First-principles data

According to GGA-PBEsol, HfTaO4 [P-4m2] has a volume of 11 Å3/atom. According to GGA-PBE, GaAlNP [P3m1] has a volume of 16 Å3/atom.